Task: estimate the PBEsol result for orthorhombic palladium germanide Pd8Ge in Cmmm, orthorhombic (compare: mixture).
Answer: PBEsol equilibrium volume 15.05 A^3/atom and energy of formation ΔE_f (GGA-PBEsol) -0.186 eV per atom